Simulation summary

formula & symmetry & functional & result \\
\hline
O$_{8}$P$_{2}$TaTl & C2/m, No. 12 & r2SCAN meta-GGA & ⟨q$_{Bader}$⟩(Tl) 0.89 e; ⟨q$_{Bader}$⟩(Ta) 3.16 e; ⟨q$_{Bader}$⟩(P) 3.89 e; ⟨q$_{Bader}$⟩(O) -1.48 e \\
CsO$_{9}$P$_{3}$Zn & R3, No. 146 & r2SCAN meta-GGA & energy offset between the first and second valence bands 0.00 eV \\
AsNiTe$_{4}$ & P2/m, No. 10 & r²SCAN+rVV10 & Drude plasma frequency 3.24 eV; root mean square (RMS) electron velocity on the Fermi surface 4.21 ×10⁵ m/s; resistivity–mean free path product (ρλ) 21.5 ×10⁻¹⁶ Ω m²; smallest intraband plasma frequency 3.07 eV; plasma frequency along the direction where it is highest 3.36 eV; resistivity scaling figure of merit ρλ for the best axis 20.0 ×10⁻¹⁶ Ω m² \\
InLaO$_{4}$Sr & Pca2$_{1}$, No. 29 & r2SCAN meta-GGA & hole eff. mass (b direction) 0.68 m₀; hole effective mass along the c axis 1.2 m₀ \\